First-principles data

BiI₂Cl (Imm2, No. 44) was studied in r2SCAN, where its mean electron mass equals 0.26 electron masses.